cubic ordered CdTe0.875Se0.125 (F-43m) by r2SCAN+rVV10 -> elastic constant (C11) 54.3 GPa, elastic constant (C12) 38.5 GPa, elastic constant (C44) 19.6 GPa
orthorhombic CaRhZn2 (Cmcm) by r2SCAN (remark: elastically unstable) -> elastic constant (C11) 115 GPa, elastic constant (C12) 33.9 GPa, elastic constant (C13) 57.0 GPa, elastic constant (C22) 63.8 GPa, elastic constant (C23) 15.0 GPa, elastic constant (C33) 70.1 GPa